NaBa$_{2}$C$_{6}$S$_{2}$ [P-3m1]; DFT-PBEsol; bulk modulus B: 72 GPa
MnPtBe [I4mm]; DFT-r2SCAN; bulk modulus B: 144 GPa
SrPt$_{2}$Si [R-3m]; DFT-r2SCAN; bulk modulus B: 93 GPa
Cs$_{3}$K$_{3}$Pd$_{2}$PtC$_{6}$ [Cm]; DFT-r2SCAN; bulk modulus B: 34 GPa
tristrontium tungstate (Sr$_{3}$WO$_{6}$) [P2$_{1}$/c]; DFT-r2SCAN; bulk modulus B: 102 GPa
Nb$_{2}$MoPb$_{5}$Te$_{2}$ [P4/mmm]; r2SCAN+rVV10; bulk modulus B: 47 GPa
Tl$_{2}$GaGe$_{2}$Si$_{2}$BO$_{12}$ [I4$_{1}$]; DFT-r2SCAN; bulk modulus B: 57 GPa
Sc$_{3}$SnB [Pm-3m]; DFT-r2SCAN; bulk modulus B: 88 GPa
RhIr$_{2}$V$_{3}$O$_{12}$ [Imm2]; r2SCAN+U; bulk modulus B: 110 GPa
CuCr$_{2}$Te$_{4}$ [Fd-3m]; DFT-r2SCAN; bulk modulus B: 61 GPa
HgGa$_{2}$ [P-3m1]; r2SCAN+rVV10; bulk modulus B: 55 GPa
SnTa2O6 [P4]; DFT-r2SCAN; bulk modulus B: 138 GPa